Simulation summary

A hydrogen interstitial defect in MoNb2Ge (P42/mmc, no. 131) was studied in r²SCAN, where its change in total magnetization of the cell upon insertion of one H atom equals 0.00 μ_B.
Co3SeS5 (P21, no. 4) was studied in r²SCAN, where its shear modulus equals 62 GPa and its Young's modulus equals 158 GPa.
PdO2 (C2/m, no. 12) was studied in r²SCAN, where its volume equals 11 A^3/atom.
A neutral oxygen monovacancy in ZrHfO4 (P21, no. 4) was studied in r²SCAN, where its vacancy-induced change in total magnetic moment equals 0.00 μ_B.
Within r²SCAN, the LaPO4 (010) surface (P21/c, no. 14) is found to have a semi-local DFT ionization potential (IP) of 7.34 eV and an E_vac − E_CBM (semilocal DFT) of 1.97 eV.
double perovskite MgSr2TeO6 (I4/m, no. 87) was studied in r²SCAN, where its volume equals 12 A^3/atom.
Si9O17 (P31, no. 144) was studied in r²SCAN (remark: or more), where its electron effective mass in the heaviest direction equals 50 m_e and its hole effective mass in the heaviest direction equals 50 m_e.
Within r²SCAN, Ni7Ta33Si8 (I422, no. 97) is found to have a total magnetic moment per atom of 0.0 μ_B/atom.
Within r²SCAN, Ba7In4HfTa4O24 (R3m) is found to have a volume of 14 A^3/atom.
A hydrogen interstitial defect in HgTe (P3221, no. 154) was studied in r2SCAN, against HSE06's band edges (remark: relaxed again to a volume 12% larger than its try's), where its donor ionization energy equals 0.25 eV, its ionisation energy of the defect's deepest level with respect to the closer band edge equals 0.25 eV, its acceptor CTL w.r.t. VBM equals 1.02 eV and its H⁺ interstitial formation energy at the valence band edge equals 0.85 eV.
Within r2SCAN+rVV10, the Zn3CdO4 (110) surface (I-42m, no. 121) (remark: from the mean of two faces 0.5 eV apart) is found to have a semi-local DFT ionization potential (IP) of 5.97 eV and an E_vac − E_CBM (semilocal DFT) of 5.31 eV.
The (001) surface of LaMnSi (P4/nmm) was studied in RPBE, where its RPBE molecular adsorption energy of N2 equals -0.30 eV.